Computed values

Crystal & Space group & Method & Result \\
\hline
HgSnCl2 & R-3m & r2SCAN+rVV10 & field gradient Vzz (Sn) 3.33 ×10²¹ V/m²; field gradient's asymmetry (Sn) 0.00; field gradient Vzz (Cl) -0.97 ×10²¹ V/m²; field gradient's asymmetry (Cl) 0.00; quadrupole coupling size (Cl) 1.92 MHz; highest NQR line (Cl) 0.962 MHz \\
Ti2V & Cmmm & DFT-r2SCAN & electrons per atom (filled shells, Ti 3d) 3.0; band centre from the Fermi level (filled shells, Ti 3d) -1.22 eV; electrons per atom (filled shells, V 3d) 3.9; band centre from the Fermi level (filled shells, V 3d) -1.41 eV \\